First-principles data

Crystal & Symmetry & System & Method & Remark & Result \\
\hline
CuGaSSe & Cc & +2.4% biaxial strain in the (100) plane, other dimensions held & RPBE & doubtful: the gap is so narrow that the bands may be inverted & directional harmonic mean hole mass ⟨1/m$_{h}$*⟩⁻¹ 0.502 m_e \\
Ni$_{8}$GeSi$_{7}$ & No. 6 & +2% biaxial strain in the (100) plane, other dimensions held & GFN1-xTB (tight binding) & doubtful: it relaxed to a cell whose proportions differ from the given one's by over 8% & strain energy per atom 7.226 meV atom⁻¹; average of the two in-plane principal stresses (tension taken as positive) 3.738 GPa \\
Sc$_{3}$InN$_{4}$ & No. 215 & -0.5% biaxial strain in the (111) plane & DFT (PBE) & - & volume 14.9 Å^3/atom \\
Mg$_{2}$Cu$_{3}$O$_{5}$ & No. 44 & - & BLYP & doubtful: it includes the strain energy of another functional's geometry & formation energy from the elements -1.40 eV atom⁻¹ \\
Ag5Al3 & C2 & on the lattice of Mg5Al3 & DFT (PBEsol) & doubtful & mean density of states in a window of roughly ±0.2 eV centred on E$_{F}$ 0.382 states/eV per atom \\
InGa$_{4}$BN$_{6}$ & No. 156 & - & DFT (PBEsol) & - & unit cell dimension a 3.146 Å; lattice parameter c 15.55 Å; mass density 6.088 g/cm3; nearest-neighbor distance averaged over all atoms 1.859 Å \\
PtS$_{2}$ & No. 164 & +3% uniaxial strain along [1-100] & r2SCAN+rVV10 & doubtful: it relaxed to a cell whose proportions differ from the given one's by over 8% & strain energy per atom 8.469 meV atom⁻¹; uniaxial stress (+ tensile, − compressive) 4.966 GPa \\
AlIn$_{2}$GaN$_{4}$ & No. 8 & - & PET-MAD-S 1.6+D3(BJ) (machine-learned potential) & - & formation energy from the elements -0.62 eV atom⁻¹ \\